RPBE run on normal As–As bond in the vicinity of the In0.5Ga0.5As(001)/Al2O3 interface (In0.5Ga0.5As with As termination), 1.2 Å into the In0.5Ga0.5As from interface 1, the upper As-terminated (001) face of In0.5Ga0.5As against Al2O3, total charge 0, reaction: among the atoms of As-As + NH3, a step that breaks As-Al, O-Al and N-H and forms As-H (remark: one path at one site in one model; a more direct path may be much lower; not checked against measurements) finished: E_TS relative to neutral site + NH3(g) = 1.84 eV